Simulation summary

r2SCAN+D3(BJ) gives ordered InSe$_{0.5}$S$_{0.5}$ in No. 187 a calculated energy band gap of 1.00 eV. HSE06+D3 predicts that AuCl3 in P21/c (-1.5% uniaxial strain along [100], other dimensions held) has a calculated energy band gap of 2.56 eV. rev-vdW-DF2 predicts that TaPt$_2$S$_2$Se$_4$ in No. 156 has a calculated energy band gap of 0.00 eV. HSE06+D3(BJ) gives Sn$_3$S$_2$Te$_4$ in No. 156 (+4.5% axial strain in the [11-20] direction) a calculated energy band gap of 0.00 eV.